Ba5Ir6O18 [Im-3, cubic] / r²SCAN / largest local moment 0.54 μB / saturation magnetic polarisation J_s 0.00 T / magnitude of the spin polarization at the Fermi level 0.00 % / min(E_non-FM) − E_FM -5 meV per magnetic atom
HfRh2Au [P4/mmm] / r²SCAN (remark: the magnetic order is undecided) / largest local moment 0.23 μB / saturation magnetic polarisation J_s 0.08 T / magnitude of the spin polarization at the Fermi level 32 % / min(E_non-FM) − E_FM 2 meV per magnetic atom
Hf4CoN2 [Cmcm, orthorhombic] / r²SCAN (remark: the magnetic order is undecided) / largest local moment 0.78 μB / saturation magnetic polarisation J_s 0.00 T / magnitude of the spin polarization at the Fermi level 0.00 % / min(E_non-FM) − E_FM -1 meV per magnetic atom
Mn5Co6Ga [Cmmm] / r²SCAN / largest local moment 3.02 μB / saturation magnetic polarisation J_s 1.70 T / magnitude of the spin polarization at the Fermi level 84 % / min(E_non-FM) − E_FM 32 meV per magnetic atom